When Co diffusing by the vacancy mechanism in Ta₂N [P3̄1m, #162] (Ta-site substitutional–vacancy pair, vacancy also on the Ta site) is calculated with RPBE on r2SCAN geometries (remark: not checked against measurements), the vacancy–solute binding energy, positive for attraction is 0.42 eV.
When the reaction CHF₂CF₂CHF₂(g) + e⁻ → CHF₂CF₂(g) + CHF₂⁺(g) + 2e⁻ (parent molecule: 1,1,2,2,3,3-hexafluoropropane) is calculated with PBE0-D3(BJ)//ωB97X-D3(BJ), the 0 K thermochemical threshold energy is 12.49 eV.